First-principles data

Task: estimate the rev-vdW-DF2 result for H2 on N(CH3)2-precovered Mo(321) (3.6 N(CH3)2/nm²) (A = 1.11 nm²) (remark: this method missed its lab check on clean surfaces; an adsorbed state may be short-lived; it may split as it lands).
Answer: adsorption energy (negative if bound) -0.33 eV and change in adsorption energy from the clean surface (positive if weaker) 0.12 eV